- Al<sub>2</sub>PdPt<sub>2</sub>MnTi<sub>2</sub> (#115), neutral Pt antisite on the Pd site, 32-atom cell: optB88-vdW density of electronic states g(E) within roughly 0.4 eV on either side of the Fermi level 0.547 states/eV per atom
- magnesium cyanamide (MgCN<sub>2</sub>) (#166), Ge substitutional on N, 1 in 32: DFT-LDA total spin magnetic moment of the cell 1 μB, largest on-site spin moment 0.583 μB
- ErKS<sub>2</sub> (#166): HSE06 hybrid DFT (remark: doubtful: the k-points may have missed a band edge, or a crossing of bands) calculated maximum gap around the Fermi energy 4.016 eV, calculated gap between the highest occupied and lowest unoccupied levels 4.016 eV
- CuSc<sub>5</sub>S<sub>8</sub> (#216), neutral He interstitial defect, 28-atom cell, from the pure elements: r²SCAN+D3(BJ)-ATM energy of formation 0.49 eV
- TaTiZrGe<sub>2</sub> (#65): r2SCAN meta-GGA average bond length from Zr to its 6 closest atoms 2.781 Å
- BaSrAl2 (Cmcm), (110) surface, 8.8 Å film: DFT (PBEsol) density of electronic states g(E) within roughly 0.2 eV on either side of the Fermi level 1.146 states/eV per atom
- Hf<sub>5</sub>C<sub>4</sub>N(110) (#12), 12.3 Å film: GAM vacuum work function 3.58 eV
- Co2AlGe (Fm-3m), neutral Al-on-Ge antisite, 32-atom cell: HSE06 hybrid DFT density of electronic states g(E) within roughly 0.4 eV on either side of the Fermi level 0.248 states/eV per atom, spin polarization near the Fermi level 6.68 %, total spin magnetic moment of the cell 12.81 μB, largest on-site spin moment 1.012 μB
- PdNiK<sub>4</sub>Te<sub>4</sub> (#12): DFT (PBEsol) average volume per atom 31.1 Å³/atom
- MnTl<sub>2</sub>SiSe<sub>4</sub> (#121): r2SCAN meta-GGA (remark: not the ground state) a 8.114 Å, c-axis lattice parameter 6.516 Å
- PdFeSb<sub>4</sub>(010) (#14), 12.7 Å film: HISS (remark: doubtful: the cells may differ in a second way, such as a distortion that only some of them made, so their differences needn't come from the stated change) density of electronic states g(E) within roughly 0.2 eV on either side of the Fermi level 0.179 states/eV per atom
- Cd<sub>2</sub>Ba<sub>2</sub>Se<sub>3</sub>SO<sub>16</sub> (#1): MACE-MPA-0 (machine-learned potential) transverse acoustic velocity v<sub>T</sub> in polycrystalline form 2.096 km/s, Debye temperature from elastic constants 280.9 K
- CsPtF6 (R-3m), (11-20) surface, 12.0 Å film: HSE06 hybrid DFT (remark: doubtful: it includes the strain energy of another functional's geometry) E<sub>surf</sub> 0.00 J/m²
- Ga<sub>5</sub>N<sub>2</sub>PAs<sub>2</sub> (#8), neutral vacancy on the Ga sublattice (next to 1 N), 30-atom cell: DFT (PBEsol) calculated gap between the highest occupied and lowest unoccupied levels 0.000 eV
- LaCsTe<sub>2</sub>(11-20) (#160), 9.3 Å film: DFT (PBEsol) E<sub>surf</sub> 0.42 J/m²
- Al<sub>3</sub>CuNb<sub>2</sub>(10-10) (#194), 4.4 Å film: HSE06 hybrid DFT (remark: doubtful: it includes the strain energy of another functional's geometry) E<sub>surf</sub> 2.26 J/m²